Crystal  Case  Method  Remark  N 1s core-level binding energy shift from the defect-free crystal [eV]
sinoite (disilicon dinitride oxide)  F-for-O substitution complexed with N on the O site (F_O–N_O), charge 0, atom: N with 2 Si at 1.62 Å, part of the defect  HSE06 ΔSCF on r2SCAN geometries  such values missed their lab check  -2.75